r2SCAN+U+rVV10 run on ordered TiI1.5Cl0.5 in Pmn21 finished: formation energy per atom = -1.21 eV per atom
DFT (r2SCAN) run on V2Ga3 in P4/m finished: formation energy per atom = -0.23 eV per atom
DFT (r2SCAN) run on Pd9InGa2 in P4/mmm finished: formation energy per atom = -0.45 eV per atom
DFT (r2SCAN) run on Sr2AlTaO6 in P4/mmm finished: formation energy per atom = -3.31 eV per atom
DFT (r2SCAN) run on HfVO4F in C2/m finished: formation energy per atom = -3.21 eV per atom
DFT (r2SCAN) run on SrYPt2P2 in P-3m1 finished: formation energy per atom = -1.40 eV per atom
DFT (r2SCAN) run on Sc8CoPt2 in C2/m finished: formation energy per atom = -0.62 eV per atom
DFT (r2SCAN) run on EuRhF6 in Fm-3m finished: formation energy per atom = -2.83 eV per atom
r2SCAN+rVV10 run on K2TlAuCl6 in P-1 finished: formation energy per atom = -1.35 eV per atom
r2SCAN+rVV10 run on Y3Sb2As in P-3m1 finished: formation energy per atom = -1.53 eV per atom
r2SCAN+rVV10 run on CsPbAlTe3 in Cmcm finished: formation energy per atom = -0.79 eV per atom
DFT (r2SCAN) run on Ca2Pt4GaAl3 in P-4m2 finished: formation energy per atom = -1.06 eV per atom